With DFT (LDA), we obtain for CaGeTa(101) surface in P4/nmm (film thickness 7.2 Å) (remark: doubtful: it includes the strain energy of another functional's geometry) a surface energy γ of 1.82 J m⁻².

Calculations on CrMo₂W(110) surface in F-43m (film thickness 8.7 Å) with DFT (LDA) (remark: doubtful: it includes the strain energy of another functional's geometry) yield a surface energy γ of 3.64 J m⁻².

With DFT-PBEsol, we obtain for CY₃(010) surface in Immm (film thickness 7.4 Å) a surface energy γ of 0.91 J m⁻².

Calculations on the (100) surface of ZrNbNO3 in P21 (14.9 Å film) with OFR2 (remark: doubtful: it includes the strain energy of another functional's geometry) yield a surface energy γ of 1.35 J m⁻².

With DFT-r2SCAN, we obtain for CoCu₄Ni₅(110) surface in P4/mmm (film thickness 5.2 Å) a surface energy γ of 2.23 J m⁻².

With rev-vdW-DF2, we obtain for beta-W(110) surface (film thickness 15.1 Å) (remark: doubtful: it includes the strain energy of another functional's geometry) a surface energy γ of 3.98 J m⁻². As measured, W (Im-3m) has a mean surface energy of 2.8 J/m² (crystal-vapor).

Calculations on AuNiPd₂(110) surface in P4/mmm (film thickness 3.9 Å) with DFT-r2SCAN (remark: doubtful: the run may have ended in a false, metastable or unconverged electronic or spin state) yield a surface energy γ of 1.65 J m⁻².

Calculations on the (010) surface of ScAgF4 in P21/c (10.3 Å film) with DFT-PBEsol yield a surface energy γ of 0.51 J m⁻².

With vdW-DF2, we obtain for the (110) surface of Zr3GeO in Cmcm (13.4 Å film) (remark: doubtful: it includes the strain energy of another functional's geometry) a surface energy γ of 1.45 J m⁻².

With DFT (LDA), we obtain for the (100) surface of Hf2Te3 in P21/m (13.9 Å film) (remark: doubtful: it includes the strain energy of another functional's geometry) a surface energy γ of 0.77 J m⁻².

Calculations on GeNb(001) surface in P2₁3 (film thickness 7.6 Å) with OFR2 (remark: doubtful: it includes the strain energy of another functional's geometry) yield a surface energy γ of 1.81 J m⁻².

Calculations on the (10-11) surface of TiAg2 in P6/mmm (11.1 Å film) with DFT-HSE06 (remark: doubtful: it includes the strain energy of another functional's geometry) yield a surface energy γ of 1.18 J m⁻².